Within DFT-PBEsol, Ti9C8As2 (P-3m1) is found to have a magnetic moment of 0.00 μB per atom.
Within r²SCAN+rVV10, the TlRhS2(0001) surface (R-3m) (a different cut) is found to have a surface energy of 0.69 J/m².
Within hybrid DFT (HSE06), Sr2BiAlO6 (P21/c) is found to have a calculated least direct gap of 2.39 eV and a calculated band gap with spin-orbit coupling of 2.42 eV.
Within r²SCAN+rVV10, La6GeTe7 (R3) is found to have a volume of 31.7 Å³ per atom.
Within r²SCAN+rVV10, a (120) slab of CdSiP2 (cadmium silicon phosphide) (Pna21) is found to have a surface energy of 0.86 J/m².
ZrNbC2 (I41/amd) was studied in DFT (r2SCAN), where its magnetic moment equals 0.00 μB per atom.
InVO4 (indium vanadate) (Pnma) was studied in r²SCAN+rVV10, where its bulk modulus equals 85 GPa. In experiments on InVO4 (CrVO4-type, Cmcm), the bulk modulus is 69 GPa.
Within DFT (r2SCAN), Zr8C7Sb2 (P-3m1) is found to have a magnetic moment of 0.00 μB per atom.